DFT results

According to r²SCAN+rVV10, AlZnPSe (R3m, no. 160) has a density of 3.94 g cm⁻³, a ΔE vs. competing phases of 8 meV/atom and a cohesive energy of 3.69 eV/atom.
According to rev-vdW-DF2, TeSe<sub>2</sub> (C2, no. 5) has a density of 5.75 g cm⁻³ and a ΔE vs. competing phases of -9 meV/atom.
According to PBEsol, Sn<sub>5</sub>Co<sub>6</sub>Sm<sub>3</sub> (Immm, no. 71) has a density of 9.20 g cm⁻³, a ΔE vs. competing phases of 53 meV/atom and a density of states at the Fermi energy of 0.95 per eV per atom.
According to r2SCAN, ReVO<sub>4</sub> (C2/m, no. 12) has a density of 8.09 g cm⁻³, a ΔE vs. competing phases of -17 meV/atom, a cohesive energy of 6.09 eV/atom and a density of states at the Fermi energy of 0.21 per eV per atom.
According to r2SCAN, GaZnNi (P6<sub>3</sub>/mmc, no. 194) has a density of 8.44 g cm⁻³, a ΔE vs. competing phases of 133 meV/atom, a cohesive energy of 3.18 eV/atom and a density of states at the Fermi energy of 0.22 per eV per atom.
At the HSE06+D3 level, HoHBr<sub>2</sub> (P6<sub>3</sub>/mmc, no. 194) shows a density of 6.51 g cm⁻³ and a ΔE vs. competing phases of -63 meV/atom.
At the r2SCAN level, Cu<sub>4</sub>YP<sub>2</sub> (R-3m, no. 166) shows a density of 6.73 g cm⁻³, a ΔE vs. competing phases of 42 meV/atom, a cohesive energy of 4.34 eV/atom and a density of states at the Fermi energy of 0.15 per eV per atom.
According to r2SCAN, YNi2B2C (I4/mmm) has a density of 6.18 g cm⁻³, a ΔE vs. competing phases of -29 meV/atom, a cohesive energy of 6.13 eV/atom and a density of states at the Fermi energy of 0.55 per eV per atom.